DFT results

## P42/nmc-phase HfO2 whose cation sites are 6.25% Ca and whose O sites are 3.12% vacant, the vacancies compensating the dopant, film constrained in plane to the (001) net of the polar phase, biaxially strained by -2%, own lowest-energy orientation, alloy modeled by one Hf30Ca2O62 SQS
LDA results
remark: the same calculation in r2SCAN+rVV10 missed its lab check; the tetragonal cell is distorted, and is tetragonal only on average
mean static permittivity (at fixed strain): 25.0
static permittivity normal to the film (at fixed strain, with its fourfold axis in the film's plane): 27.1
lowest principal static permittivity (at fixed strain): 23.3
middle principal static permittivity (at fixed strain): 23.7
highest principal static permittivity (at fixed strain): 28.0

## amorphous Al2O3 with 7.2 OH per nm², etch step *Al + *OH + HF(g) + HF(g) → *Al-F + HF(g) + H2O(g) (HF turning OH into H2O, with a second HF as the proton's relay), 1.11 nm² cell
HSE06-D3(BJ)//r2SCAN+rVV10 results
remark: not checked against measurements; one patch of a glass that a learned potential made; the surface is metastable, as it has a lower form
transition-state energy (relative to the separated reactants): -1.12 eV
reverse barrier (from the adsorbed products): 0.47 eV
overall barrier (largest rise from any state to a later one, desorption included): 0.99 eV